Calculated properties

compound, space group, system, method, remark, result
gas-phase reaction CH3N(CH3)CHO → HN(CH3)2 + CO, -, -, transition-state theory on PBE0-D3(BJ) with Lindemann falloff, the same calculation in ωB97M-V missed its lab check on main-group rates, log10 of the rate constant in s⁻¹ at 300 °C in 100 Pa of N2 -17.1
"HO2⁻ oxidation of the germanium–hydrogen bond of Ge(GeH3)3-H, a cluster representing germanium, in aqueous medium", -, "one-step oxidation, [etchant] = 1 M, 3 extra explicit H2O", PBE0-D3(BJ)/SMD//B3LYP-D4, this method missed its lab check, Gibbs free energy of association of the separated reactants into the reactant complex at 25 °C 15.4 kJ/mol; free energy of activation (ΔG‡) measured from the separate reactants for rupture of the Ge-H and O-O bonds to give new Ge-O and H-O bonds at 25 °C 103.3 kJ/mol; ΔG of the product complex vs. separated reactants (25 °C) -333.1 kJ/mol
Cu substituting for Al at the coincidence interface of RuAl(110) with Ti-terminated TiN(111), -, "optimal segregation site, A = 1.64 nm² per solute, coincidence lattice of 13:21 surface meshes, azimuthal rotation 11.3°, TiN strained by 1.7% and -1.2%", r2SCAN, "an idealized interface, with no sites tried inside the TiN", smallest Cu-Ru spacing around the Cu solute 2.54 Å; smallest Cu-Ti spacing around the Cu solute 2.61 Å; smallest Cu-Al spacing around the Cu solute 2.94 Å; smallest Cu-N spacing around the Cu solute 3.41 Å; Bader charge of the Cu solute -0.23 e; Hirshfeld magnetic moment of the Cu solute 0.00 μ_B
polar Pca2₁ ZrO2 containing Sc on 6.25% of cation sites together with compensating O-site vacancies on 1.56% of O sites, -, "ε = 0% (biaxial), (111) film, Zr30Sc2O63 SQS supercell, uniform P reversal along the tetragonal-mediated path", LDA, not checked against measurements, "polarisation switching barrier 26.1 meV per formula unit; energy of the switched state relative to the initial state, with the dopant sites unchanged 3.9 meV per formula unit; spontaneous polarization Ps (half the switched charge along c) 51.9 μC/cm²"
silicon–hydrogen bond cleavage by the OH⁻ ion in water for silicon modeled as a Si(SiH3)F2-H cluster, -, "3 additional explicit H₂O, etchant at 1 mol L⁻¹, associative reaction path", ωB97M-V/SMD//B3LYP-D4, this method missed its lab check; the change with temperature is unreliable, Δ‡G at 80 °C (greatest increase from the reactants or any preceding local minimum) 78.3 kJ/mol; log10(k_Eyring/s⁻¹) per bond at 80 °C with 1 mol/L etchant 1.3
amorphous InGaZnO4, -, "Ga atom (bonded to 4 O; 3.84 Å from the defect) at an O vacancy holding one H (charge +1; as H on metal; the missing O was bonded to 1 Ga and 2 Zn; nearest metals Zn at 1.8 Å, Zn at 2.6 Å, Ga at 3.5 Å, Zn at 3.6 Å and Zn at 3.6 Å)", r2SCAN, such values missed their lab check; a learned potential made the glass; includes a lasting rearrangement of the glass, C_Q(⁷¹Ga) -15.6 MHz; EFG asymmetry parameter η 0.54
clean Ge(001)-(2×1) surface, -, "band of the Si-H stretch of SiH3 bonded to Si (the higher in wavenumber of 2 such; one mode per cell) at the reacting site after the step Si2H6(g) → Si2H5* + H* (at neighbouring atoms of two dimers in one row (bare Ge and bare Ge)), simulation cell of 2.6 nm²", rev-vdW-DF2, the product may have lower forms, ⟨d⟩ of the stretching bonds 1.498 Å
cubic MgAg2In, #225, at the r2SCAN equilibrium geometry, PBEsol + Boltzmann transport with a constant mean free path, the same calculation in r2SCAN missed its lab check; the lattice has imaginary phonons at 295 K in one or more functionals, 1/(e·abs(mean RH)) at 295 K 2.77 ×10²² cm⁻³; Hall mobility per nm of mean free path at 295 K 1.88 cm2/V·s
pristine (101) facet of anatase TiO2, -, "Cl atom (bonded to Ti of the surface) of reacted MoOCl4 (split into Cl3MoO (on O and Ti) and Cl (on Ti)), adsorption density 0.86 nm⁻²", HSE06 ΔSCF on r2SCAN+rVV10 geometries, "its lab check passed, but had no case like this; other products may be lower", Cl 2p3/2 XPS binding energy referred to the vacuum level of the surface before adsorption and calibrated to a single measured peak 203.23 eV
"In-Ga-Zn oxide (amorphous, 3:1:2 metal atomic ratio)", -, "In atom (neighbours O at 2.12, 2.16, 2.19, 2.19, 2.32 and 2.37 Å; nearest metal Zn at 2.97 Å; 5.64 Å from the defect) at an O vacancy (charge +1; the missing O was bonded to 1 In, 1 Ga and 2 Zn; nearest metals Ga at 1.9 Å, Zn at 2.0 Å, Zn at 2.4 Å, In at 2.6 Å and In at 3.4 Å)", LAK on r2SCAN geometries, not checked against measurements; a learned potential made the glass; the isotropic part lacks core polarization; this form is never the stable one in HSE06, ¹¹⁵In hyperfine tensor average (Axx + Ayy + Azz)/3 43.2 MHz; ¹¹⁵In A-tensor principal value (smallest by absolute value) 40.7 MHz; principal hyperfine parameter Aii of ¹¹⁵In (second largest in magnitude) 41.2 MHz; ¹¹⁵In hyperfine coupling tensor principal component (largest in magnitude) 47.6 MHz
bare Pt(111), -, "one impact of a neutral 4 eV Xe atom, incident at 45° from the normal, on a line that passes 1.40 Å from Pt at the top and 1.12 Å from Pt at the top, slab at 0 K, depths below the host's highest atom, negative above it", r2SCAN molecular dynamics, "one trajectory, not a mean", projectile depth at 1.3 fs -4.32 Å; projectile depth at 27.2 fs -3.86 Å; projectile depth at 53.7 fs -3.40 Å; projectile depth at 80.2 fs -2.93 Å; projectile depth at 107.4 fs -2.48 Å; projectile depth at 136.8 fs -2.10 Å
one Rh atom on free-standing pristine hexagonal bilayer SiO2, -, at its deepest site, r2SCAN+rVV10, -, distance from the sheet's mid-plane 0.00 Å; QB(Rh) 0.06 e; site-projected moment of Rh (Hirshfeld scheme) 1.01 μ_B; M_tot 1 μ_B; distance of closest approach between Rh and O atoms 2.44 Å; distance of closest approach between Rh and Si atoms 3.01 Å
amorphous Ga-Zn oxide (Ga:Zn = 2:1), -, "Zn atom (bonded to 4 O; 3.08 Å from the defect) at an O vacancy holding one H (charge -1; as H on metal; the missing O was bonded to 2 Ga and 1 Zn; nearest metals Ga at 1.4 Å, Zn at 1.5 Å, Ga at 2.1 Å, Zn at 3.1 Å and Ga at 3.3 Å)", LAK on r2SCAN geometries, "such values missed their lab check; a learned potential made the glass; metals trap two of the electrons, and in HSE06 such forms are almost never as stable as charge +1", ⁶⁷Zn NMR quadrupolar coupling parameter C_Q -30.3 MHz
wurtzite-type GaN with scandium substituted on 45.8% of the cation sites, -, "stress-free, Ga26Sc22N48 SQS supercell, one configuration", PBEsol, -, a-axis lattice constant 3.351 Å; unit-cell edge c 5.158 Å
reaction CuHF(g) + e⁻ → CuF⁺(g) + H(g) + 2e⁻, -, -, B2GP-PLYP-D3(BJ)//ωB97X-D3(BJ), not checked against measurements, thermochemical reaction threshold ΔE(0 K) 12.26 eV
hydrogen-terminated silicon (110) with one Si-H bond per top-layer atom, -, "etch step (*Si)SiCl3 + HCl(g) → *SiH + SiCl4(g) (HCl breaking the last Si-Si back bond; once the site has reacted with 2 HCl), in-plane cell area of 1.25 nm²", r2SCAN+rVV10, "its k-points omit Γ, so the gap may be too wide; may include the relief of strain in an etched pit", highest occupied energy level of the slab relative to vacuum after the reaction step and removal of any gaseous product -5.35 eV; lowest unoccupied energy level of the slab relative to vacuum after the reaction step and removal of any gaseous product -3.23 eV
an isolated pair of neutral Ne and Ba atoms, -, "lowest electronic state found, the interaction energy over the bare nuclei's repulsion", scalar-relativistic r2SCAN, not checked against measurements; the basis may hold a barely bound electron too tightly, screening function Φ(R = 0.35 Å) 0.121
splitting of SiF3-OSi(OH)3 (model cluster for SiO2) at its Si–O bond by aqueous HF with two etchant molecules taking part, -, "3 extra explicit H2O, [preassociated etchant] = 1 M, associative alternative to the lowest-energy path found", LC-ωPBE-D3(BJ)/SMD//B3LYP-D4, this method missed its lab check, Δ‡G at 25 °C (greatest increase from the reactants or any preceding local minimum) 40.6 kJ/mol
pristine Mo(110), -, "Mo(C6H6)2 adsorbed on a full inhibitor layer of acetylacetone (enol) (bound by Hacac → C5H7O2* + ½ H2; 3.3 per nm²), supercell area of 1.54 nm²", r2SCAN+rVV10, not checked against measurements; a structure isn't fully relaxed, molecular adsorption energy (negative if bound) -0.57 eV
the reaction SiI3* → SiI2* + I* on Si-terminated NiSi2(111), -, -, rev-vdW-DF2, this method missed its lab check; an earlier saddle may be higher; no saddle was found on the path; a reactant or product has no intact minimum, E_max(proposed path) − E(adsorbed reactant) 0.10 eV
Mo(N(CH3)2)3 adsorbed on Si-terminated Mo5Si3(110), -, -, RPBE//rev-vdW-DF2, the same calculation in rev-vdW-DF2 missed its lab check, "ΔE_form (ref. Mo(s), CH4(g), NH3(g), H2(g)) 8.29 eV"
porous organosilicate glass (SiCOH) with two methyl groups to three Si (modelled as Si27C18O45H54), -, "reaction Si-O + NH3 → Si-NH2 + H-O of one molecule with one Si-O bond, at one 1.64 Å bond picked for a low transition state, with the attacked Si bonded to 3 O and 1 C, and the leaving O to 2 Si at an angle of 128° to the bond, at the transition state", r2SCAN+rVV10, the glass is a bond-switching model, atoms-in-molecules (AIM) charge on the Si undergoing attack 3.12 e; AIM charge on the departing oxygen atom -1.56 e; Bader charge q of the N from the incoming molecule -1.47 e; Bader charge q(H) of the transferred atom 0.56 e
the gas-phase dissociative ionization e⁻ + NiCpH → NiCp⁺ + H + 2 e⁻, -, -, CCSD(T)//ωB97X-D3(BJ), not checked against measurements, thermochemical reaction threshold ΔE(0 K) 9.69 eV
amorphous HfO2 (6.7 F nm⁻²), -, "ligand transfer F* + Si(CH3)3(NMe2) → NMe2* + SiF(CH3)3, which hands NMe2 to a top Hf atom (originally bonded to 5 F and 1 O), cell area 1.19 nm²", HSE06-D3(BJ)//r2SCAN+rVV10, "r2SCAN+rVV10 missed its lab check on barriers; one patch of a glass that a learned potential made; the surface is metastable, as it has a lower form", "barrier height measured from the adsorbed state 1.27 eV; apparent activation barrier relative to the separated reactants 0.12 eV; transition-state energy relative to the adsorbed products 0.62 eV; effective activation energy Ea,eff (largest uphill climb from any state to a later one, desorption included) 1.27 eV"